- Au2Cu3Zn3 [Pmmm, no. 47], neutral V(Au) center, pure-element reservoirs, 32-atom supercell: N12 (remark: doubtful: it includes the strain energy of another functional's geometry) formation energy 1.38 eV
- GeSi7C7Sn [Cm, no. 8], neutral V(Si) center (site 4 of 7), pure-element reservoirs, 48-atom supercell: SG4 (remark: doubtful: it includes the strain energy of another functional's geometry) formation energy 1.72 eV
- Ca4Bi6O13 [Amm2, no. 38], neutral V(O) center (site 1 of 5), pure-element reservoirs, 46-atom supercell: vdW-DF-C09 (remark: doubtful: it includes the strain energy of another functional's geometry) formation energy 1.87 eV
- LaAg6Al6 [C2/m, no. 12], neutral La(i) center, pure-element reservoirs, 26-atom supercell: PBEsol formation energy 3.90 eV